First-principles data

Task: estimate the MACE-MPA-0+D3(BJ) (machine-learned potential) result for a neutral Ge vacancy in chalcopyrite ZnGeAs2 in I-42d (32-atom cell, from the pure elements).
Answer: formation energy 2.32 eV

Task: estimate the MACE-MPA-0 (machine-learned potential) result for a neutral vacancy on the platinum sublattice in B20 AlPt (supercell of 32 atoms, under platinum-rich conditions).
Answer: formation energy 2.04 eV